At the PBEsol level, the (110) surface of Co2PtAl in Pmmm (8.5 Å film) shows a surface energy σ of 1.81 J/m^2. According to PBE+rVV10L, the (112̄0) facet of InAlPAs in R3m, no. 160 (8.1 Å thick film) (remark: doubtful: it includes the strain energy of another functional's geometry) has a surface energy σ of 0.65 J/m^2. At the PBE level, the (001) facet of NiSbS in P2₁3, no. 198 (11.7 Å thick film) (remark: doubtful: it includes the strain energy of another functional's geometry) shows a surface energy σ of 0.48 J/m^2. At the MACE-MPA-0 (machine-learned potential) level, the (110) facet of TiCo₂Al in P4/mmm, no. 123 (4.1 Å thick film) shows a surface energy σ of 1.85 J/m^2.